Computed values

When an O atom (of a hydroxyl; neighbours In at 2.24 Å (which has 6 O), In at 2.42 Å (5 O), In at 2.51 Å (5 O); H at 0.971 Å; 0.97 Å from the defect) at an O vacancy holding two H (charge +2; as one H on metal and a hydroxyl; the missing O was bonded to 3 In; nearest metals In at 2.0 Å, In at 2.3 Å, In at 2.7 Å, Zn at 2.8 Å and In at 3.5 Å) in amorphous In-Zn mixed oxide with a molar In-to-Zn ratio of 5:1 is calculated with r2SCAN (remark: such values missed their lab check; a learned potential made the glass), the nuclear quadrupole coupling constant C_Q of ¹⁷O is -6.14 MHz and the quadrupolar asymmetry is 0.57.

When an O atom (bonded to 4 In; 3.89 Å from the defect) at an O vacancy holding one H (charge -1; as H on metal; the missing O was bonded to 2 In and 1 Ga; nearest metals In at 1.9 Å, In at 2.0 Å, Ga at 2.8 Å, In at 3.4 Å and In at 3.4 Å) in amorphous In-Ga mixed oxide with a molar In-to-Ga ratio of 2:1 is calculated with LAK on r2SCAN geometries (remark: such values missed their lab check; a learned potential made the glass; it may ionize in a larger cell; metals trap two of the electrons, and in HSE06 such forms are almost never as stable as charge +1; includes a lasting rearrangement of the glass), the nuclear quadrupole coupling constant C_Q of ¹⁷O is -1.90 MHz.

We ran HSE06 on r2SCAN geometries on an O atom (bonded to 1 In and 3 Zn; 2.88 Å from the defect) at an O vacancy holding one H (charge +1; as H on metal; the missing O was bonded to 1 In, 1 Ga and 2 Zn; nearest metals Zn at 1.8 Å, Zn at 1.9 Å, In at 2.2 Å, Ga at 2.3 Å and Zn at 3.4 Å) in non-crystalline In–Ga–Zn oxide with [In]:[Ga]:[Zn] = 2:1:3 (remark: such values missed their lab check; a learned potential made the glass) and found that its nuclear quadrupole coupling constant C_Q of ¹⁷O is 1.67 MHz.

When an O atom (bonded to 2 In and 1 Ga at 1.81 to 2.10 Å) in amorphous In-Ga-Zn oxide (In:Ga:Zn = 2:3:1) (defect-free, quenched sample 3) is calculated with HSE06 on r2SCAN geometries (remark: such values missed their lab check; a learned potential made the glass), the nuclear quadrupole coupling constant C_Q of ¹⁷O is 5.86 MHz.

When an O atom (bonded to 3 Ga at 1.84 to 2.02 Å) in amorphous In-Ga-Zn oxide (In:Ga:Zn = 1:4:1) (defect-free, quenched sample 3) is calculated with r2SCAN (remark: such values missed their lab check; a learned potential made the glass), the nuclear quadrupole coupling constant C_Q of ¹⁷O is 6.24 MHz and the quadrupolar asymmetry is 0.17.

When an O atom (bonded to 3 In at 2.05 to 2.22 Å) in amorphous In-Ga oxide (In:Ga = 1:1) (defect-free, quenched sample 6) is calculated with HSE06 on r2SCAN geometries (remark: such values missed their lab check; a learned potential made the glass), the nuclear quadrupole coupling constant C_Q of ¹⁷O is -4.16 MHz.

When an O atom (bonded to 5 Zn; 2.87 Å from the defect) at an O vacancy (charge 0; the missing O was bonded to 4 Zn; nearest metals Zn at 1.5 Å, Zn at 1.7 Å, Zn at 2.4 Å, Zn at 2.9 Å and Zn at 3.0 Å) in amorphous Ga-Zn mixed oxide with a molar Ga-to-Zn ratio of 1:5 is calculated with r2SCAN (remark: such values missed their lab check; a learned potential made the glass; includes a lasting rearrangement of the glass), the nuclear quadrupole coupling constant C_Q of ¹⁷O is -3.17 MHz and the quadrupolar asymmetry is 0.82.

We ran HSE06 on r2SCAN geometries on an O atom (bonded to 3 Ga at 1.84 to 1.87 Å) in amorphous Ga-Zn oxide (Ga:Zn = 5:1) (defect-free, quenched sample 6) (remark: such values missed their lab check; a learned potential made the glass) and found that its nuclear quadrupole coupling constant C_Q of ¹⁷O is 5.56 MHz.

We ran LAK on r2SCAN geometries on an O atom (bonded to 2 Ga and 1 Zn; 3.16 Å from the defect) at an O vacancy (charge +2; the missing O was bonded to 2 Ga and 1 Zn; nearest metals Ga at 2.0 Å, Ga at 2.1 Å, Zn at 2.1 Å, Ga at 2.2 Å and Ga at 3.2 Å) in amorphous Ga-Zn mixed oxide with a molar Ga-to-Zn ratio of 1:1 (remark: such values missed their lab check; a learned potential made the glass; includes a lasting rearrangement of the glass) and found that its nuclear quadrupole coupling constant C_Q of ¹⁷O is 4.83 MHz.

When an O atom (bonded to 2 Ga and 1 Zn; to 2 Ga and 2 Zn without the defect; 2.56 Å from the defect) at interstitial H (charge -1; as a hydroxyl; nearest metals Ga at 2.5 Å, Zn at 2.5 Å, Zn at 2.5 Å, Zn at 2.6 Å and Ga at 2.7 Å) in amorphous Ga-Zn mixed oxide with a molar Ga-to-Zn ratio of 2:1 is calculated with HSE06 on r2SCAN geometries (remark: such values missed their lab check; a learned potential made the glass; metals trap two of the electrons; includes a lasting rearrangement of the glass), the nuclear quadrupole coupling constant C_Q of ¹⁷O is 4.31 MHz.

When an O atom (bonded to 1 In, 1 Ga and 1 Zn; 2.75 Å from the defect) at an O vacancy holding one H (charge +1; as H on metal; the missing O was bonded to 2 In, 1 Ga and 1 Zn; nearest metals In at 2.0 Å, In at 2.1 Å, Ga at 2.7 Å, Zn at 2.9 Å and Zn at 3.0 Å) in amorphous In-Ga-Zn oxide (In:Ga:Zn = 3:2:1) is calculated with LAK on r2SCAN geometries (remark: such values missed their lab check; a learned potential made the glass), the nuclear quadrupole coupling constant C_Q of ¹⁷O is 4.23 MHz.

When an O atom (bonded to 1 In and 2 Ga; 3.05 Å from the defect) at an O vacancy holding two H (charge 0; as two H on metals; the missing O was bonded to 2 Ga; nearest metals Ga at 1.7 Å, Ga at 1.9 Å, Ga at 2.6 Å, In at 3.4 Å and In at 3.5 Å) in amorphous In-Ga mixed oxide with a molar In-to-Ga ratio of 1:2 is calculated with HSE06 on r2SCAN geometries (remark: such values missed their lab check; a learned potential made the glass; includes a lasting rearrangement of the glass), the nuclear quadrupole coupling constant C_Q of ¹⁷O is 5.22 MHz.

We ran HSE06 on r2SCAN geometries on an O atom (bonded to 2 In and 1 Ga; 3.58 Å from the defect) at an O vacancy with one H 3.6 Å away (charge -1; as H on metal; the missing O was bonded to 3 In; the metals nearest to the vacant site are Ga at 1.7 Å, In at 1.7 Å, In at 2.3 Å, In at 3.1 Å and In at 3.1 Å) in non-crystalline In–Ga–Zn oxide with [In]:[Ga]:[Zn] = 3:1:1 (remark: such values missed their lab check; a learned potential made the glass; it may ionize in a larger cell; metals trap two of the electrons, and in HSE06 such forms are almost never as stable as charge +1) and found that its nuclear quadrupole coupling constant C_Q of ¹⁷O is 5.97 MHz.

When an O atom (bonded to 1 Ga and 2 Zn; 3.32 Å from the defect) at an O vacancy holding two H (charge 0; as two H on metals; the missing O was bonded to 2 Ga and 1 Zn; nearest metals Zn at 1.7 Å, Ga at 1.9 Å, Ga at 2.1 Å, Ga at 3.1 Å and Zn at 3.3 Å) in amorphous In-Ga-Zn oxide (In:Ga:Zn = 1:2:1) is calculated with LAK on r2SCAN geometries (remark: such values missed their lab check; a learned potential made the glass), the nuclear quadrupole coupling constant C_Q of ¹⁷O is 4.61 MHz.

We ran LAK on r2SCAN geometries on an O atom (bonded to 3 Ga; 2.83 Å from the defect) at an O vacancy holding two H (charge 0; as two H on metals; the missing O was bonded to 3 Ga; nearest metals Ga at 2.0 Å, Ga at 2.1 Å, Ga at 2.5 Å, Ga at 3.4 Å and In at 3.5 Å) in amorphous In-Ga mixed oxide with a molar In-to-Ga ratio of 1:5 (remark: such values missed their lab check; a learned potential made the glass) and found that its nuclear quadrupole coupling constant C_Q of ¹⁷O is 4.58 MHz.

When an O atom (bonded to 3 Ga; 3.95 Å from the defect) at interstitial H (charge +1; as a hydroxyl; nearest metals Ga at 2.4 Å, Ga at 2.5 Å, Ga at 3.0 Å, Ga at 3.1 Å and Ga at 3.2 Å) in amorphous Ga2O3 is calculated with r2SCAN (remark: such values missed their lab check; a learned potential made the glass), the nuclear quadrupole coupling constant C_Q of ¹⁷O is 7.07 MHz and the quadrupolar asymmetry is 0.56.